Simulation summary

r2SCAN meta-GGA gives Ni2AgAl3 (No. 123) a second-order elastic constant C33 of 153.0 GPa, a second-order elastic constant C44 of 85.23 GPa, an isotropic Poisson ratio (VRH) of 0.312, a polycrystalline longitudinal sound velocity of 5.900 km s⁻¹, a polycrystalline shear wave velocity of 3.083 km s⁻¹ and a Debye temperature from elastic constants of 434.4 K.
DFT (PBEsol) predicts that MgHfBi (I4/mmm) has a second-order elastic constant C33 of 127.1 GPa, a second-order elastic constant C44 of 21.01 GPa and an isotropic Poisson ratio (VRH) of 0.308.
DFT (PBEsol) predicts that RhNiSi4 (No. 166) has a second-order elastic constant C33 of 274.2 GPa, a second-order elastic constant C44 of 47.53 GPa, an isotropic Poisson ratio (VRH) of 0.367, a polycrystalline longitudinal sound velocity of 6.585 km s⁻¹, a polycrystalline shear wave velocity of 3.021 km s⁻¹ and a Debye temperature from elastic constants of 421.0 K.
DFT (PBEsol) gives Mo8Cr (No. 139) a second-order elastic constant C33 of 483.9 GPa, a second-order elastic constant C44 of 102.7 GPa, an isotropic Poisson ratio (VRH) of 0.308, a polycrystalline longitudinal sound velocity of 6.593 km s⁻¹, a polycrystalline shear wave velocity of 3.470 km s⁻¹ and a Debye temperature from elastic constants of 469.5 K.
DFT (PBEsol) gives Mg4Pd2GaAl (P-6m2) a second-order elastic constant C33 of 116.6 GPa, a second-order elastic constant C44 of 45.66 GPa, an isotropic Poisson ratio (VRH) of 0.274, a polycrystalline longitudinal sound velocity of 5.401 km s⁻¹, a polycrystalline shear wave velocity of 3.015 km s⁻¹ and a Debye temperature from elastic constants of 382.9 K.
DFT (PBEsol) predicts that CsZnInCl6 (P312) has a second-order elastic constant C33 of 21.98 GPa, a second-order elastic constant C44 of 6.46 GPa, an isotropic Poisson ratio (VRH) of 0.325, a polycrystalline longitudinal sound velocity of 3.014 km s⁻¹, a polycrystalline shear wave velocity of 1.534 km s⁻¹ and a Debye temperature from elastic constants of 162.8 K.
DFT (PBEsol) gives CaPt2Au4 (I4/mmm) a second-order elastic constant C33 of 253.1 GPa, a second-order elastic constant C44 of 35.48 GPa, a highest Γ-point phonon frequency of the simulation cell of 193.7 1/cm, an isotropic Poisson ratio (VRH) of 0.373, a polycrystalline longitudinal sound velocity of 3.657 km s⁻¹ and a polycrystalline shear wave velocity of 1.645 km s⁻¹.
HSE06 hybrid DFT predicts that ZnGa2SiAs4 (No. 121) has a second-order elastic constant C33 of 116.5 GPa, a second-order elastic constant C44 of 60.77 GPa, an isotropic Poisson ratio (VRH) of 0.235, a polycrystalline longitudinal sound velocity of 5.255 km s⁻¹, a polycrystalline shear wave velocity of 3.093 km s⁻¹ and a Debye temperature from elastic constants of 362.6 K.
DFT (PBEsol) gives ScZrNi4Al2 (P-6m2) a second-order elastic constant C33 of 205.9 GPa, a second-order elastic constant C44 of 52.39 GPa and an isotropic Poisson ratio (VRH) of 0.333.
DFT (PBEsol) gives MgZr3N4 (I4/mmm) a second-order elastic constant C33 of 484.7 GPa, a second-order elastic constant C44 of 153.7 GPa, an isotropic Poisson ratio (VRH) of 0.212, a polycrystalline longitudinal sound velocity of 8.598 km s⁻¹, a polycrystalline shear wave velocity of 5.198 km s⁻¹ and a Debye temperature from elastic constants of 758.7 K.
DFT (PBEsol) gives Ca2TeCl2 (No. 164) a second-order elastic constant C33 of 37.03 GPa, a second-order elastic constant C44 of 30.63 GPa, an isotropic Poisson ratio (VRH) of 0.317, a polycrystalline longitudinal sound velocity of 4.179 km s⁻¹, a polycrystalline shear wave velocity of 2.162 km s⁻¹ and a Debye temperature from elastic constants of 239.8 K.
DFT (PBEsol) predicts that Pd8In (No. 139) has a second-order elastic constant C33 of 231.9 GPa, a second-order elastic constant C44 of 83.86 GPa, a highest Γ-point phonon frequency of the simulation cell of 198.4 1/cm, an isotropic Poisson ratio (VRH) of 0.368, a polycrystalline longitudinal sound velocity of 4.720 km s⁻¹ and a polycrystalline shear wave velocity of 2.155 km s⁻¹.